Ta2MoS5Se [No. 8] / r2SCAN+D3(BJ) / lattice constant a: 5.716 Å / lattice constant b: 9.880 Å / lattice constant c: 6.416 Å / density: 6.689 g/cm³ / mean distance to the nearest neighbour: 2.442 Å / β of the conventional cell: 107.2 °
Ge2Sb4STe7 [Cm] / rVV10 / lattice constant a: 7.459 Å / lattice constant b: 4.306 Å / lattice constant c: 27.59 Å
L12 AuCu3 [Pm-3m], Ru substituting for Cu, 1 in 24 / r²SCAN / lattice constant a: 3.743 Å / mean distance from the doped site to its 12 nearest neighbours: 2.660 Å / change in volume per atom: 0.501 %
Sr2CoOsO6 [No. 87] / r²SCAN / lattice constant a: 5.496 Å / lattice constant c: 8.022 Å; vs expt.: a = 5.548, c = 7.956 Å (double perovskite)